low quartz (silicon(IV) oxide), gallium substituting for silicon, N↑ − N↓ equivalent to 1 μB at q = 0 and 0 μB at q = -1; DD-r2SCAN; transition level above valence band (0/-1) 3.17 eV; transition level below conduction band (0/-1) 7.41 eV
gaseous SeO2Cl, name: chlorodioxoselenium; ωB97X-D3(BJ); harmonic wavenumber (mode 1 of 6 in ascending order) 219 cm-1; harmonic wavenumber (mode 2 of 6 in ascending order) 258 cm-1; harmonic wavenumber (mode 3 of 6 in ascending order) 331 cm-1; harmonic wavenumber (mode 4 of 6 in ascending order) 400 cm-1; harmonic wavenumber (mode 5 of 6 in ascending order) 934 cm-1; harmonic wavenumber (mode 6 of 6 in ascending order) 944 cm-1
Al₀.₆₇Sc₀.₃₃N in the sodium chloride structure with Be occupying 6.25% of the cation positions and 2.08% of the N positions left vacant to balance the charge, zero stress, one Al₂₉Sc₁₆Be₃N₄₇ special quasirandom structure (SQS); DFT-r2SCAN (remark: the same calculation in r2SCAN+rVV10 missed its lab check); energy relative to the wurtzite phase 152.6 meV per formula unit
the aqueous cleavage of the Si-O bond of Si(OH)3-OB(OH)2 (a cluster model of borosilicate glass) by acid hydrolysis with H3O⁺, 3 further explicit waters, etchant at 1 mol/L, associative path; ωB97M-V/C-PCM//B3LYP-D4 (remark: this method missed its lab check; probably too high, as the hydronium must stay beside the bond); Gibbs energy of the reactant complex relative to the separated reactants (25 °C) 31.7 kJ/mol; Gibbs energy of the first transition state relative to the separated reactants (Si-O forms and H transfer, 25 °C) 83.2 kJ/mol; Gibbs energy of the intermediate relative to the separated reactants (adduct, 25 °C) 65.3 kJ/mol; Gibbs energy of the second transition state relative to the separated reactants (Si-O breaks and H transfer, 25 °C) 82.7 kJ/mol; Gibbs energy of the product complex relative to the separated reactants (25 °C) 38.9 kJ/mol
corundum (aluminium oxide), iridium substituting for aluminum, N↑ − N↓ equivalent to 0 μB at q = 0 and 1 μB at q = -1; DFT-HSE06 (remark: such values missed their lab check); relaxation energy (charge 0, from the geometry of charge -1) 1.84 eV; Huang Rhys factor (charge 0, from the geometry of charge -1) 26; effective phonon energy (charge 0, along the 0/-1 configuration coordinate) 65 meV; relaxation energy (charge -1, from the geometry of charge 0) 1.80 eV; Huang Rhys factor (charge -1, from the geometry of charge 0) 28; effective phonon energy (charge -1, along the 0/-1 configuration coordinate) 57 meV
4H-carborundum, tungsten substituting for silicon, 1×10²⁰ cm⁻³ neutral defects on silicon k sites in 4H, 2 unpaired spins each; PBEsol (partly with r2SCAN force constants) + T-matrix and Boltzmann transport (remark: the same calculation in r2SCAN missed its lab check; leaves out scattering by the defect's spin or reorientation; from a small supercell, whose images affect the defect strongly); mean phonon-defect scattering rate from the mass change alone (2 THz) 4.2 ns⁻¹; mean phonon-defect scattering rate from the mass change alone (3 THz) 56 ns⁻¹; mean phonon-defect scattering rate from the mass change alone (4 THz) 710 ns⁻¹; mean phonon-defect scattering rate from the mass change alone (6 THz) 110 ns⁻¹; mean phonon-defect scattering rate from the mass change alone (8 THz) 59 ns⁻¹; mean phonon-defect scattering rate from the mass change alone (12 THz) 68 ns⁻¹
amorphous In-Zn oxide (In:Zn = 1:1), O atom (bonded to 2 In and 2 Zn; 3.21 Å from the defect) at an O vacancy holding one H (charge -1; as H on metal; the missing O was bonded to 3 In and 1 Zn; nearest metals In at 1.7 Å, In at 2.3 Å, In at 2.5 Å, In at 2.5 Å and Zn at 3.5 Å); DFT-r2SCAN (remark: such values missed their lab check; a learned potential made the glass; it may ionize in a larger cell; metals trap two of the electrons, and in HSE06 such forms are almost never as stable as charge +1; the sign means little, as η is near 1); quadrupole coupling C_Q of ¹⁷O 1.28 MHz; field-gradient asymmetry η 0.97
otherwise clean GaAs(110), reaction H* + H* → H2(g) (recombinative desorption) at two bonded surface atoms (Ga-H and As-H), 1.35 nm² cell; transition-state theory on HSE06-D3(BJ)//r2SCAN+rVV10 (remark: r2SCAN+rVV10 missed its lab check on barriers; a higher saddle may lie on the way); log10 of the rate constant of crossing the barrier in s⁻¹ (400 °C) 2.8; log10 of the rate constant of crossing the barrier in s⁻¹ (550 °C) 4.7; log10 of the rate constant of crossing the barrier in s⁻¹ (700 °C) 6.0
interstitial F in a stack of amorphous SiO₂ sandwiched between Ru(0001) electrodes, with an excess of 1.1 O per nm², d = 1.7 Å from the electrode's outermost plane, interface 1, 10.5×10¹³ cm^-2; DFT-r2SCAN (remark: one site in one model; only its sign was checked against measurements); shift of the electron barrier (positive if the effective work function rises) 0.11 eV
SiBCN glass (H atomic fraction 8%, model stoichiometry Si₂₈B₂₄N₅₄C₈H₁₀), reaction Si-N + NH3 → Si-NH2 + H-N of one molecule with one Si-N bond, one 1.84 Å bond screened for low saddle-point and product energies, nearest neighbours 4 N for the attacked Si and 3 Si for the leaving N, whose remaining bonds lie 108° and 129° from this one; r2SCAN on r2SCAN+rVV10 geometries (remark: not checked against measurements; the glass is a bond-switching model; this glass's gap and easiest reactions may be those of defects); energy of the molecule beside the bond before it reacts (relative to the free gas and the empty glass) -1.14 eV
gas-phase dissociative electron attachment e⁻ + B(vinyl)Cl2 → B(vinyl)Cl + Cl⁻; PBE0-D3(BJ)//ωB97X-D3(BJ) (remark: not checked against measurements); thermochemical threshold energy at 0 K 1.62 eV
gaseous RhF2(NH2), name: amidodifluororhodium; CCSD(T)//ωB97X-D3(BJ) (remark: not checked against measurements; a ground state's spin is unsure); vertical ionization energy 10.17 eV; adiabatic ionization energy 9.82 eV; vertical electron affinity 2.24 eV; adiabatic electron affinity 2.71 eV